According to PBEsol, Ge1 Hf1 O6 Zn2 (space group #146) has a volume of 11 A^3/atom.
According to r2SCAN+rVV10, WMoTe4 (space group P-6m2) has a volume of 26 A^3/atom.
According to PBE+D3(BJ), Mo2 Se1 Te3 (space group #156) has a volume of 23 A^3/atom.
According to PET-OMAD-S+D3(BJ) (machine-learned potential), Bi1 Sb1 Te3 (space group #160) (-0.75% [1-100] uniaxial strain) has a volume of 30 A^3/atom.